{"compound": "V3Ir5", "space_group": "Cmmm", "method": "r2SCAN", "calculated band gap Eg [eV]": 0.00}
{"compound": "tetragonal Cu₂Tl₃F₇", "space_group": "I4/mmm", "method": "HSE06", "calculated band gap Eg [eV]": 2.80}
{"compound": "orthorhombic NaK₃Se₄", "space_group": "Immm", "method": "HSE06", "calculated band gap Eg [eV]": 1.27}
{"compound": "RbLiNpCl6", "space_group": "P-31c", "method": "HSE06", "calculated band gap Eg [eV]": 3.73}